Computed values

ordered InP<sub>0.5</sub>Sb<sub>0.5</sub> (Cm, No. 8); DFT-PBEsol; volume 30 Å³/atom
Br2 Cl4 Rb2 Ti1 (101) (I4/mmm, No. 139), 11.7-Å-thick slab; hybrid DFT (HSE06); mean distance to the nearest neighbour 2.632 Å; distance between the film's outermost nuclei 9.170 Å; shortest distance between two atoms 2.317 Å
Ge3 Hf1 N3 Sc8 (P1, No. 1), close dopant pair; hybrid DFT (HSE06); density of states within about 0.4 eV of the Fermi level 0.438 states/eV per atom
Hf2SnSe6, V substituting for Sn in a sheet, 1 in 4; DFT (LDA) (remark: doubtful: it includes the strain energy of another functional's geometry); substitution energy -0.9 eV
Nb3 W1 (R-3m, No. 166); DFT (LDA); density of states within about 0.4 eV of the Fermi level 1.144 states/eV per atom
TiSn4S5Se5 (P3m1), Br substituting for Se (site 3 of 5), 1 in 15; DFT (LDA) (remark: doubtful); net spin moment of the cell 0.443 μB; largest spin moment on one atom 0.046 μB
ordered Cs<sub>0.5</sub>Rb<sub>0.5</sub>NaCuP (Pm, No. 6); MACE-MPA-0 (machine-learned potential); shear modulus (Hill average) 9.36 GPa; Young's modulus (Hill average) 24.35 GPa; highest zone-centre vibration of the computed cell 342.6 cm⁻¹; energy of mixing from CsNaCuP and RbNaCuP in the P21/m structure 2.736 meV/atom; Poisson's ratio (Hill average) 0.301; longitudinal speed of sound in a polycrystal 3.130 km/s
Ba5Mg (P4/mmm), (110) surface, 9.2 Å film; hybrid DFT (HSE06); work function 2.4 eV
Na1 Sm1 Te2 (R-3m, No. 166); hybrid DFT (HSE06); net magnetic moment 1.2 μB/atom
Al1 As1 In2 N2 (100) (Imm2, No. 44), 5.5-Å-thick slab; rev-vdW-DF2; ionization energy 5.3 eV
Al4 Nb2 Ni3 Ru3 (P1, No. 1), neutral antisite Ru on the Ni sublattice (RuNi) (site 2 of 3), simulation box of 36 atoms; hybrid DFT (HSE06); density of states within about 0.4 eV of the Fermi level 0.331 states/eV per atom
UIr2Ge2 (I4/mmm), Ru substituting for Ir, 1 in 10; DFT-PBEsol (remark: not the ground state); density of states within about 0.4 eV of the Fermi level 1.568 states/eV per atom; spin polarisation near the Fermi level 65.10 %; net spin moment of the cell 10.83 μB; largest spin moment on one atom 1.946 μB
Cr2 Ga1 Se4 (Fd-3m, No. 227); r²SCAN+rVV10; density of states within about 0.4 eV of the Fermi level 0.326 states/eV per atom; spin polarisation near the Fermi level 67.55 %; largest spin moment on one atom 3.323 μB
Mo1 Re1 S3 Te1 (Pm, No. 6); r²SCAN+rVV10; lattice constant a 5.614 Å; lattice constant b 3.229 Å; lattice constant c 13.19 Å
Pt2PdNi3 (C2), Co substituting for Ni (site 3 of 3), 1 in 18; DFT-PBEsol; density of states within about 0.4 eV of the Fermi level 1.443 states/eV per atom; spin polarisation near the Fermi level -47.22 %; net spin moment of the cell 19.94 μB; largest spin moment on one atom 1.875 μB
Ir3 Pt1 Rh3 (10-11) (R-3, No. 148), 11.2-Å-thick slab; BEEF-vdW; density of states within about 0.2 eV of the Fermi level 1.353 states/eV per atom